Calculated properties

At the r²SCAN+rVV10 level, a vacuum-separated HfO2 (010) slab containing 6 cation planes and constructed from the non-centrosymmetric orthorhombic structure (space group Pca2_1) (polar axis along c, 1 HCl adsorbed on each surface per 26 Å² cell) (remark: not checked against measurements) shows a distance between cation planes 1 and 2, counting inward from the surface (average of top and bottom faces) of 2.292 Å, a distance between cation planes 2 and 3, counting inward from the surface (average of top and bottom faces) of 2.689 Å and a distance between cation planes 3 and 4, counting inward from the surface (average of top and bottom faces) of 2.316 Å.
At the r²SCAN+rVV10 level, a vacuum-separated ZrO2 (011) slab containing 8 cation planes and constructed from the non-centrosymmetric orthorhombic structure (space group Pca2_1) (P ∥ c, 3 × (O → 2 F) per face, 38 Å² cell) (remark: not checked against measurements) shows a d_1,2 (cation layers numbered from the P+ surface) of 1.843 Å, a d_2,3 (cation layers numbered from the P+ surface) of 1.908 Å, a d_3,4 (cation layers numbered from the P+ surface) of 1.789 Å, a d_4,5 (cation layers numbered from the P+ surface) of 1.794 Å, a d_5,6 (cation layers numbered from the P+ surface) of 1.809 Å and a d_6,7 (cation layers numbered from the P+ surface) of 1.839 Å.
According to r²SCAN+rVV10, a freestanding (010)-oriented monoclinic Hf0.5Zr0.5O2 (P21/c) thin film with a thickness of 7 cation layers (alternating Hf/Zr atomic layers, clean surfaces) (remark: not checked against measurements) has a distance between cation planes 1 and 2, counting inward from the surface (average of top and bottom faces) of 2.397 Å, a distance between cation planes 2 and 3, counting inward from the surface (average of top and bottom faces) of 2.644 Å and a distance between cation planes 3 and 4, counting inward from the surface (average of top and bottom faces) of 2.596 Å.
At the r²SCAN+rVV10 level, a freestanding anatase-phase (I41/amd) TiO2 nanosheet with (001) faces and 6 cation layers (2×2 lateral supercell (A = 57 Å²), top and bottom surfaces each carrying 3 HCl) (remark: not checked against measurements; sensitive to the arrangement of H) shows an out-of-plane distance between metal-ion layers 1 and 2, numbered from the termination with the higher vacuum level of 2.368 Å, an out-of-plane distance between metal-ion layers 2 and 3, numbered from the termination with the higher vacuum level of 2.382 Å, an out-of-plane distance between metal-ion layers 3 and 4, numbered from the termination with the higher vacuum level of 2.383 Å, an out-of-plane distance between metal-ion layers 4 and 5, numbered from the termination with the higher vacuum level of 2.379 Å and an out-of-plane distance between metal-ion layers 5 and 6, numbered from the termination with the higher vacuum level of 2.361 Å.